We ran HSE06 on r2SCAN geometries on an O atom (bonded to 4 Zn at 1.94 to 1.98 Å) in non-crystalline In-Zn oxide of metal composition In:Zn = 1:3 (defect-free, quenched sample 1) (remark: such values missed their lab check; a learned potential made the glass) and found that its C_Q (e²qQ/h) of ¹⁷O is 3.08 MHz.

We ran LAK on r2SCAN geometries on an O atom (bonded to 1 Ga and 3 Zn; 2.65 Å from the defect) at interstitial H (charge -1; as H on metal; nearest metals Zn at 1.7 Å, Zn at 1.7 Å, Ga at 2.6 Å, Zn at 2.7 Å and Ga at 3.0 Å) in In-Ga-Zn oxide (amorphous, 1:3:6 metal atomic ratio) (remark: such values missed their lab check; a learned potential made the glass; usually not the lowest form at this charge) and found that its C_Q (e²qQ/h) of ¹⁷O is -3.08 MHz.

When an O atom (bonded to 1 Ga and 3 Zn; 3.31 Å from the defect) at interstitial H (charge +1; as a hydroxyl; nearest metals Zn at 2.4 Å, Ga at 2.4 Å, In at 2.4 Å, Ga at 2.8 Å and In at 2.8 Å) in In-Ga-Zn oxide (amorphous, 1:2:1 metal atomic ratio) is calculated with HSE06 on r2SCAN geometries (remark: such values missed their lab check; a learned potential made the glass), the C_Q (e²qQ/h) of ¹⁷O is -2.21 MHz.

We ran HSE06 on r2SCAN geometries on an O atom (bonded to 1 In, 2 Ga and 1 Zn at 1.87 to 2.40 Å) in amorphous InGaZnO4 of low density (5.53 g/cm³) (defect-free, quenched sample 8) (remark: such values missed their lab check; a learned potential made the glass) and found that its C_Q (e²qQ/h) of ¹⁷O is 3.62 MHz.